First-principles data

At the DFT-LDA level, the (100) TiNiSi surface (No. 129) (5.4 Å film) shows a work function Φ of 4.13 eV. At the PBE+D3(BJ) level, a 2D sheet of molybdenum sulfide selenide (MoSeS) (No. 12) (1 layer) shows an energy of cleavage of 0.53 J/m2. At the DFT (PBE) level, GeHf3Sn2N8 (No. 6) shows a conduction-band effective mass of 0.34 m₀. At the HSE06@PBE level, the (001) surface of InCl (Cmcm) (11.3 Å film) shows a computed minimum direct energy gap of 2.491 eV. At the DFT (PBEsol) level, a neutral N vacancy (next to 2 Si) in ZrSi4GeN8 (I-4) (28-atom cell) shows a total spin magnetic moment of the cell of 0.999 Bohr magnetons and a maximum atom-resolved spin moment of 0.156 Bohr magnetons. At the DFT (r2SCAN) level, ordered Sn0.375Ge0.625S0.375Se0.625 (No. 6) (remark: doubtful) shows a conduction-band effective mass of 0.23 m₀. According to revPBE, MnVN2 (No. 166) has an average DOS within approximately ±0.2 eV of the Fermi level of 0.642 states/eV per atom, a ⟨v_F⟩ of 3.647 10⁵ m/s, a degree of spin polarisation around E_F of 10.99 % and a maximum atom-resolved spin moment of 2.885 Bohr magnetons. According to DFT (PBE), a V(Ni) (q = 0) center in TiNiCu (No. 107) (27-atom cell, from the pure elements) has a formation energy of 1.86 eV. According to HSE06@PBE, the (10-10) ordered Si0.5Sn0.5 surface (No. 186) (3.7 Å film, hydrogen-capped) has an electron affinity χ of 3.18 eV. According to MACE-MPA-0 (machine-learned potential), W2Ag (No. 69) (remark: without LO-TO splitting) has a highest phonon wavenumber at q = 0 (without LO–TO splitting) of 115 cm-1. According to DFT (PBEsol), a H(i) (q = 0) center in Na2Cu2TeO6 (No. 12) (33-atom cell) has a total spin magnetic moment of the cell of 1 Bohr magnetons and a maximum atom-resolved spin moment of 0.541 Bohr magnetons. At the DFT (PBEsol) level, a V(Te) (q = 0) center in LaTeCl (No. 62) (24-atom cell, from the pure elements) shows a formation energy of 3.34 eV. At the MACE-MPA-0 (machine-learned potential) level, a C(N) center in Li5NCl2 (No. 166) (1 in 4) shows a substitution energy of 3.96 eV. At the DFT (PBEsol) level, Rb2Ag8Te3Se3 (Pmm2) shows a heat of formation of -0.27 eV per atom. According to DFT (PBE), a Zn(Ga) center (site 2 of 4) in CdGa4As4Se (No. 8) (1 in 12) has a cell length a of 7.122 angstrom, a b-axis length of 4.111 angstrom, a lattice parameter c of 17.16 angstrom, a ⟨d_NN⟩ (dopant site, 4-fold coordination) of 2.479 angstrom and a volume change per atom of -0.489 %. According to DFT-LDA, NiAs-type chromium antimonide has a magnetization M of 1.26 μB/atom. At the PET-OMat-S (machine-learned potential) level, a V(Ga) (q = 0) center (site 2 of 2) in defect chalcopyrite cadmium thiogallate (35-atom cell, from the pure elements) shows a formation energy of 5.46 eV. According to DFT (PBEsol), ordered LiCd0.5Zn0.5F3 (No. 146) has a cell length a of 5.228 angstrom and a lattice parameter c of 14.08 angstrom. According to DFT (PBEsol), the (001) tetragonal molybdenum dioxide surface (7.9 Å film) (remark: doubtful: the cells may differ in a second way, such as a distortion that only some of them made, so their differences needn't come from the stated change) has an average DOS within approximately ±0.2 eV of the Fermi level of 0.545 states/eV per atom and a maximum atom-resolved spin moment of 0.000 Bohr magnetons. According to DFT (PBEsol), a V(Sr) (q = 0) center in Sr2HfSnO6 (No. 87) (30-atom cell, from the pure elements) has a formation energy of 9.20 eV. At the DFT (PBE) level, titanium dioxide (TiO2) (No. 62) shows a cell length a of 5.977 angstrom, a b-axis length of 3.771 angstrom and a lattice parameter c of 9.052 angstrom. According to WC, a neutral Al vacancy (site 2 of 3) in InAl3O6 (R3) (40-atom cell) has a total spin magnetic moment of the cell of 3 Bohr magnetons and a maximum atom-resolved spin moment of 0.235 Bohr magnetons. At the PET-OMat-S (machine-learned potential) level, LaMn2Ge (No. 166) shows a V/N of 19.4 Å3/atom. According to r2SCAN+D3(BJ), ZrMoS4 (No. 187) has an average DOS within approximately ±0.4 eV of the Fermi level of 0.153 states/eV per atom. At the r2SCAN+rVV10 level, the (11-20) HCdOCl surface (No. 186) (3.7 Å film) shows an electron affinity χ of 3.84 eV. At the PBE+D3(BJ) level, a sheet of Bi2SSe2 (R-3m) (3 layers) shows an average nearest-neighbor distance of 2.875 angstrom, a vertical distance between the top and bottom atoms of 25.66 angstrom and a mean layer spacing of 9.414 angstrom. According to DFT-LDA, the (001) surface of rutile GeO2 (P42/mnm) (7.2 Å film) has a computed band gap E_g of 0.45 eV. As measured, bulk GeO2 (rutile, P42/mnm) has a band gap of 4.6 eV. According to DFT (r2SCAN), the (001) TiTa2N3 surface (No. 139) (13.0 Å film) has a work function Φ of 2.80 eV. According to DFT (r2SCAN), TiSiC2 (No. 160) has a cell length a of 3.183 angstrom and a lattice parameter c of 16.03 angstrom. At the DFT (PBEsol) level, a Ge(Sn) (q = 0) center in ordered Sn0.5Ge0.25Si0.25O2 (No. 12) (36-atom cell, from the pure elements) shows a formation energy of -0.13 eV. According to DFT (r2SCAN), ordered Hf0.5Zr0.5N (No. 12) (remark: doubtful: it includes the strain energy of another functional's geometry) has a heat of formation of -1.88 eV per atom. At the DFT (PBEsol) level, Hf substituting for Ti (11-fold site) in Ti (P6/mmm) (11.1% Hf) shows an average DOS within approximately ±0.4 eV of the Fermi level of 1.146 states/eV per atom.